Computed values

formula, space group, case, method, remark, result
bare GaN(10-10) surface with no adsorbates, -, "band of the symmetric C-H stretch of CH3 bonded to N (8 modes per cell) at the reacting site after the step Hf(NMe2)4 → Hf(NMe2)3* + NMe2*, cell area 1.0 nm²", PBEsol, the product may have lower forms, intensity-weighted band center in the harmonic approximation 2872 cm-1
"TaN(100) (cubic, clean, distorted)", -, "C atom (bonded to 2 H and 2 C) of intact adsorbed EtCOOH, θ = 0.65 nm⁻²", r2SCAN on r2SCAN+rVV10 geometries, "the thin slab distorts; the surface is metastable, as it has a lower form; at best metastable, as a reacted form is lower", ground-state q_Bader(C) 0.01 e
(111) surface of germanium with one F atop every top-layer Ge atom, -, "etch step Cl2(g) → Cl (on a further Ge) + Cl (on a further Ge), with the surface's Ge-Ge and Ge-Ge parted, and Ge-F formed (the first reaction of Cl2 near the Ge-Ge back bond of (*Ge)GeF3; once the site has reacted with 2 F2), 1.25 nm² surface cell", r2SCAN+rVV10, "not checked against measurements; a ligand bridges two atoms, which the equation doesn't show; an adsorbed atom starts beneath the surface", "energy of reaction, separated reactants to product -1.25 eV"
polar orthorhombic (Pca21) ZrO2 with Al on 6.25% of the cation sites and H on 3.12% of the anion sites, -, "stress-free, one quasi-random Zr30Al2O62H2 cell", r2SCAN+rVV10, -, "volume per cation site 33.43 Å³; average polar distortion amplitude per anion, measured from the fluorite positions 0.257 Å"
t-phase ZrO2 (space group P42/nmc) with 6.25 cation% Sn, -, "epitaxial constraint: polar phase (111), biaxial strain +2%, orientation of lowest energy for this phase, 1 SQS, Zr30Sn2O64", LDA, "the same calculation in r2SCAN+rVV10 missed its lab check; the tetragonal cell is distorted, and is tetragonal only on average", "ε_r^S (static, mean) 43.3; out-of-plane static dielectric constant (constant strain, fourfold axis ~55° from the surface normal) 28.9; lowest principal low-frequency permittivity at constant strain, electronic plus ionic 19.1; intermediate principal static dielectric constant (strain-clamped) 37.6; largest principal static dielectric constant at fixed strain 73.0"
amorphous Al2O3 on amorphous InGaZnO4, -, Al atom (bonded to 3 O at 1.72 to 1.87 Å and 1 N at 1.82 Å; bonded to the added N; 2.0 Å into the amorphous Al2O3 from the interface) at an O vacancy with added N (charge -1; 1.8 Å into the amorphous Al2O3 from the interface) in a stack, PBEsol ΔSCF on HSE06 geometries, atoms' shifts narrowly missed their lab check; one small model of the interface; the frozen core made Al's shifts 12% off in test molecules, Al 2p core-level shift relative to the same atom in the defect-free structure -1.00 eV; initial-state contribution to the Al 2p core-level shift relative to the same atom without the defect -0.85 eV; final-state component of the Al 2p CLS vs. the same atom in the defect-free cell -0.15 eV
RuO4 on Si(110) terminated by one H atom per surface Si atom, -, "intact molecule, surface coverage 0.80 nm^-2", r2SCAN+rVV10, "at best metastable, as a reacted form is lower in r2SCAN+rVV10; a bond of the surface opens", "deformation energy of the surface 2.38 eV; adsorbate strain energy (distortion/interaction analysis) 3.18 eV; interaction energy between the distorted adsorbate and distorted surface -8.36 eV; E_ads,nl (nonlocal dispersion part of the adsorption energy) -0.24 eV; zero-point vibrational energy difference upon adsorption 0.03 eV; harmonic wavenumber of the highest-frequency adsorbate mode 980 cm-1"
a single In adatom at an A step (with a square microfacet) of Ru(0001), -, -, PBEsol, -, d_NN(Ru) at the step foot 2.77 Å; q_B at the foot of the step 0.34 e; absolute Hirshfeld spin moment at the foot of the step 0.00 μB
a-InGaO (In:Ga = 1:5), -, "O atom (bonded to 3 Ga; 2.31 Å from the defect) at an O vacancy (charge +2; the missing O was bonded to 4 Ga; nearest metals Ga at 2.1 Å, Ga at 2.3 Å, Ga at 2.4 Å, Ga at 2.7 Å and Ga at 3.1 Å)", r²SCAN, such values missed their lab check; a learned potential made the glass; includes a lasting rearrangement of the glass, NQCC C_Q for ¹⁷O 6.24 MHz; quadrupole asymmetry parameter η 0.39
gas-phase dissociative ionization e⁻ + SnF(hmds) → Sn(hmds)⁺ + F + 2 e⁻, -, hmds: bis(trimethylsilyl)amido, PBE0-D3(BJ)//ωB97X-D3(BJ), not checked against measurements, thermochemical threshold at 0 K 10.81 eV
4H-carborundum, P63mc, "beryllium-on-carbon substitution, 4H polytype, charge -1, spin 1/2, on the quasi-cubic site of C, about Cs symmetry, nucleus: Si with 3 C at 1.88 to 1.92 Å and 1 Be at 2.02 Å, 2.02 Å from the atom with the most spin, mean of 2 alike", r2SCAN on HSE06 geometries, -, spin density integrated over the atom's Voronoi cell 0.155 electrons
a-GaZnO (Ga:Zn = 2:1), -, "Ga atom (with a share of the trapped electrons; neighbours O at 1.87, 1.89 and 1.94 Å; nearest metal Ga at 2.43 Å; 1.31 Å from the defect) at an O vacancy (charge 0; the missing O was bonded to 3 Ga; nearest metals Ga at 1.3 Å, Ga at 1.8 Å, Ga at 2.9 Å, Zn at 3.4 Å and Ga at 3.5 Å)", r2SCAN ΔSCF, not checked against measurements; a learned potential made the glass; includes a lasting rearrangement of the glass, ΔBE(Ga 2p) relative to the Ga mean in the defect-free film -0.56 eV